Simulation summary

Q: What does r²SCAN give for In-site Pt (Pt(In)) in wolframite NbInO4 (substituted fraction x = 1/8)?
A: The total spin magnetic moment of the cell is 1 μB and the largest atomic spin magnetic moment is 0.538 μB.

Q: What does r2SCAN+SOC give for In8Se (I4/mmm) (remark: doubtful: it includes the strain energy of another functional's geometry)?
A: The enthalpy of formation is -0.05 eV/atom.

Task: estimate the GGA-PBEsol result for Sn-site B (B(Sn)) in α-SnO (substituted fraction x = 1/16) (remark: doubtful: it includes the strain energy of another functional's geometry).
Answer: ΔE_sub -0.09 eV

Q: What does HSE give for the monoclinic In6NiRh5(001) surface (P2/m) (6.8-Å-thick slab) (remark: doubtful: the k-mesh, or the interpolation on it, may be too coarse)?
A: The electron work function is 4.66 eV.

Q: What does r²SCAN give for a neutral V vacancy (site 2 of 3) in HfV3O8 (Cm) (36-atom cell, from the pure elements) (remark: doubtful)?
A: The E_form is 4.93 eV.

Q: What does optB88-vdW give for Hf substituting for Ca in CaSnO3 (R-3) (1 in 6) (remark: doubtful: it includes the strain energy of another functional's geometry)?
A: The ΔE_sub is -0.47 eV.

Task: estimate the HISS result for SmCuSb2 (P4/nmm).
Answer: DOS within ~0.2 eV of E_F 0.398 states/eV per atom, spin polarization ratio near the Fermi energy 22.96 % and largest atomic spin magnetic moment 5.792 μB

Q: What does r²SCAN give for orthorhombic ordered Ba0.5Ca0.5Au5 (Pmmm)?
A: The DOS within ~0.4 eV of E_F is 0.346 states/eV per atom.

Q: What does HSE give for the tetragonal NiCs2Cl5(100) surface (I4mm) (7.2-Å-thick slab)?
A: The calculated bandgap is 2.00 eV.

Q: What does EAM (force field) give for the tetragonal Pd3CoFe2(110) surface (P4/mmm) (3.7-Å-thick slab)?
A: The E_surf is 1.76 J m-2.

Task: estimate the r2SCAN+rVV10 result for the hexagonal Ni3Mn(0001) surface (P63/mmc) (4.0-Å-thick slab).
Answer: largest atomic spin magnetic moment 3.933 μB

Task: estimate the r²SCAN result for the monoclinic Sn2Cu3Pd4(001) surface (C2/m) (15.9-Å-thick slab).
Answer: DOS within ~0.2 eV of E_F 0.382 states/eV per atom